* Ti2AlN (P63/mmc), B trapped at a vacancy of N: r²SCAN (remark: not checked against measurements) log10 of the vacancies per host atom needed to trap half of the B (100 °C) -38.0, log10 of the vacancies per host atom needed to trap half of the B (400 °C) -21.0, log10 of the vacancies per host atom needed to trap half of the B (800 °C) -13.2